DFT results

[DFT-LDA] TiB [Cmcm]: ΔEf = -0.89 eV per atom [lab value: TiB (Pnma): formation enthalpy = -0.83042 eV/atom (single crystal, 298.15 K, reduced from 2340 K using estimated entropy and heat capacity; uncertainty 38 kJ/mol, Knudsen effusion mass spectrometry)]